Q: What does r2SCAN give for substitutional Zn on the Tl site (6-fold site) in Br₅Cs₂Tl₃ (C2/m) (substituted fraction x = 1/9)?
A: The substitution energy E_sub is 1.68 eV.

Q: What does N12 give for ordered Si₀.₅Ge₀.₅C (Pmn2₁)?
A: The atomic volume is 11.3 Å³ per atom.

Q: What does PBEsol give for Co₂GaOs₂ (Cm)?
A: The calculated energy band gap is 0.00 eV.

Q: What does PET-OMat-S (machine-learned potential) give for Sr2Ni2Pd4Sn (C2)?
A: The isotropic shear modulus μ (Hill approximation) is 25.80 GPa, the aggregate Young's modulus Y (VRH) is 70.35 GPa, the highest Gamma-point phonon wavenumber of the calculated cell is 210.2 cm^-1, the mixing energy relative to Sr₂Pd₆Sn and Sr₂Ni₆Sn in the C2/m structure is 19.21 meV/atom, the νH is 0.363 and the vL (polycrystal) is 3.902 km/s.

Q: What does r2SCAN+rVV10 give for MnPbSnZr₆ (P6̄)?
A: The ΔEf is -0.31 eV per atom.

Q: What does r2SCAN give for substitutional Hg on the Ag site in AgPPd₅ (P4/mmm) (substituted fraction x = 1/4)?
A: The substitution energy E_sub is -0.56 eV.

Task: estimate the WC result for Al₂As₂Ga₄NP₃ (Pm) (remark: doubtful: it includes the strain energy of another functional's geometry).
Answer: mixing energy relative to Ga₆NP₃As₂ and Al₆NP₃As₂ in the Pm structure 4.273 meV/atom

Task: estimate the r2SCAN+rVV10 result for AgCuF₆ (R3̄) (remark: doubtful: it includes the strain energy of another functional's geometry).
Answer: ΔEf -1.44 eV per atom

Task: estimate the HSE06 result for the (110) surface of Zr5RhZn4 (P4/mmm) (7.0 Å film).
Answer: calculated energy band gap 0.00 eV

Task: estimate the HISS result for a neutral O vacancy (4-fold site) in Ca2PtO4 (Cmmm) (28-atom cell).
Answer: calculated ε(lowest unoccupied) − ε(highest occupied) 2.151 eV

Task: estimate the mBEEF result for substitutional N on the Te site (12-fold site) in keithconnite (Pd₂₀Te₇) (substituted fraction x = 1/7).
Answer: density of states within about 0.4 eV of the Fermi energy 0.515 states/eV per atom

Q: What does r2SCAN give for MgPb₂S₂Se (P3m1)?
A: The ΔEf is -0.93 eV per atom.

Task: estimate the HISS+SOC result for a neutral vacancy on the Se sublattice (site 2 of 3) in a sheet of Ga₂In₂Se₃Te (32-atom simulation cell) (remark: doubtful).
Answer: conduction band minimum below the vacuum level 4.34 eV

Q: What does PBEsol give for AgAuIn₃PdY₃ (P3)?
A: The density of states within about 0.4 eV of the Fermi energy is 0.453 states/eV per atom.

Q: What does DD-RSH-CAM give for substitutional Sb on the Te site (next to 2 Cd, 1 Mg and 1 Zn) in CdMg₂Te₄Zn (Cm) (substituted fraction x = 1/16)?
A: The calculated widest band gap in the vicinity of the Fermi level is 1.517 eV and the calculated ε(lowest unoccupied) − ε(highest occupied) is 0.000 eV.

Q: What does HSE06 give for the (1 0 0) NTiZr₂ surface (Immm) (film thickness 4.9 Å) (remark: doubtful)?
A: The workfunction is 2.81 eV.

Q: What does HSE06 give for ordered Al₁.₅Ga₀.₅Se₃ (Cm)?
A: The average distance from Ga to its 4 nearest neighbors is 2.434 Å and the average distance from Al to its 4 nearest neighbors is 2.409 Å.

Q: What does r2SCAN+D3(BJ) give for substitutional Te on the Ta site (site 1 of 2) in 4Hb-S₂Ta (P6₃/mmc) (8.33% Te doping)?
A: The density of states within about 0.4 eV of the Fermi energy is 0.522 states/eV per atom.

Q: What does r2SCAN+D4 give for a neutral As antisite on the P site in As₅In₆P (R3) (48-atom host supercell, chemical potentials taken from the elemental phases) (remark: doubtful: it includes the strain energy of another functional's geometry)?
A: The energy of formation is -0.05 eV.

Task: estimate the PBEsol result for a neutral H interstitial defect in Pd₃Se₄Y (Pm3̄n) (32-atom host supercell, chemical potentials taken from the elemental phases).
Answer: energy of formation 1.29 eV

Task: estimate the r2SCAN result for a neutral Te-on-Pb antisite in PbCdSn2Te4 (P2/m) (32-atom cell).
Answer: mean outward NN displacement Δr around the defect 0.019 Å and largest host-atom relaxation distance 0.093 Å

Q: What does TM give for substitutional Ga on the Sn site (site 3 of 3) in NbS₇SeSn₃ (P3m1) (substituted fraction x = 1/9) (remark: doubtful: it includes the strain energy of another functional's geometry)?
A: The substitution energy E_sub is 0.81 eV.

Task: estimate the HSEsol result for the (0 0 1) Ba₃CaMg surface (Cmcm) (film thickness 6.2 Å) (remark: doubtful: it includes the strain energy of another functional's geometry).
Answer: γ_surf 0.33 J/m²

Q: What does HSEsol give for the (10-10) surface of Mg3La3Pt2Pd (P-62m) (13.2 Å film)?
A: The density of states within about 0.2 eV of the Fermi energy is 0.647 states/eV per atom.

Task: estimate the LAK result for Cd₅Mg₂Se₂Te₅ (Cm).
Answer: calculated widest band gap in the vicinity of the Fermi level 1.106 eV and calculated ε(lowest unoccupied) − ε(highest occupied) 1.106 eV

Q: What does r2SCAN give for Bi substituting for Mn in Ag4Mn3Te8 (R-3m) (1 in 6)?
A: The density of states within about 0.4 eV of the Fermi energy is 0.469 states/eV per atom, the spin polarisation near the Fermi level is 45.35 %, the total magnetic moment per cell is 18.15 μB and the maximum local spin moment is 4.174 μB.

Q: What does PET-OMat-S (machine-learned potential) give for AgNi₂Pd₂Sn (Imm2) (remark: doubtful: the cell and its end members may not have kept one structure)?
A: The mixing energy relative to AgNi₄Sn and AgPd₄Sn in the F4̄3m structure is -6.943 meV/atom.

Task: estimate the PET-OMat-S (machine-learned potential) result for Ta substituting for U in Cs2UBr6 (Fm-3m) (1 in 4).
Answer: substitution energy E_sub 2.57 eV

Q: What does vdW-DF3-opt1 give for a neutral Pd vacancy in SrPd2Au4 (I4/mmm) (28-atom cell, from the pure elements) (remark: doubtful: it includes the strain energy of another functional's geometry)?
A: The energy of formation is 1.40 eV.

Experimentally, undoped Bi2Se3 (tetradymite, R-3m) has a band gap of 0.27 eV (298 K).
Q: What does HSE06 give for substitutional Sc on the Bi site in rhombohedral Bi₂Se₃ (substituted fraction x = 1/14)?
A: The calculated widest band gap in the vicinity of the Fermi level is 1.192 eV and the calculated ε(lowest unoccupied) − ε(highest occupied) is 1.192 eV.

Task: estimate the r2SCAN+SOC result for the (1 0 1) Mo₂Ta₃W surface (P4/mmm) (film thickness 9.1 Å).
Answer: density of states within about 0.2 eV of the Fermi energy 0.796 states/eV per atom

Q: What does r2SCAN give for substitutional Mg on the Al site (site 3 of 4) in Al₂GaN₂P (P3m1) (substituted fraction x = 1/16)?
A: The density of states within about 0.4 eV of the Fermi energy is 0.051 states/eV per atom.